Compound & Space group & Case & Method & Remark & Result \\
\hline
cubic copper (Cu) & Fm$\bar{3}$m & freestanding 3.1 nm thick membrane with (111) surface orientation, made, conduction along [10$\bar{1}$] at 300 K, 15 atomic planes thick & PBEsol on rescaled r²SCAN geometries & not checked against measurements & ballistic conductance per width (Fermi level shifted by -0.2 eV) 46.0 G₀/nm; ballistic conductance per width (Fermi level shifted by -0.1 eV) 46.3 G₀/nm; ballistic conductance per width (Fermi level shifted by +0.1 eV) 47.1 G₀/nm; ballistic conductance per width (Fermi level shifted by +0.2 eV) 47.1 G₀/nm \\
RuAl & Pm-3m & free-standing 2.95 nm thick (110) film, 14 atomic layers, 300 K, current along [001] & RPBE on rescaled r²SCAN geometries & not checked against measurements; functionals differ widely on its moments & ballistic conductance per width 45.2 G₀/nm; ballistic conductance per cross-sectional area 1.17 ×10¹⁵ S/m²; ratio to the bulk's ballistic conductance per area 0.944; ratio to the bulk's conductivity (at the same constant relaxation time) 0.780 \\
cubic molybdenum (Mo) & Im$\bar{3}$m & freestanding 3 nm thick membrane with (100) surface orientation, made, conduction along [001] at 300 K, 19 atomic planes thick & PBEsol on rescaled r²SCAN geometries & not checked against measurements & ballistic conductance per width 30.6 G₀/nm; ballistic conductance per cross-sectional area 0.797 ×10¹⁵ S/m²; ratio to the bulk's ballistic conductance per area 0.607; ratio to the bulk's conductivity (at the same constant relaxation time) 0.404 \\
Al3Sc & Pm-3m & free-standing 0.71 nm thick (111) film, 3 atomic layers, with 3.5 Cl atoms/nm² adsorbed in an ordered layer on the top face, 300 K, current along [10-1] & DFT-r2SCAN & not checked against measurements & ballistic conductance per width (Fermi level shifted by -0.2 eV) 3.16 G₀/nm; ballistic conductance per width (Fermi level shifted by -0.1 eV) 2.36 G₀/nm; ballistic conductance per width (Fermi level shifted by +0.1 eV) 3.49 G₀/nm; ballistic conductance per width (Fermi level shifted by +0.2 eV) 3.32 G₀/nm \\